Ca8Rh2Sn in C2/m was studied in DFT-r2SCAN, where its density of states at the Fermi level with spin-orbit coupling equals 0.59 per eV per atom.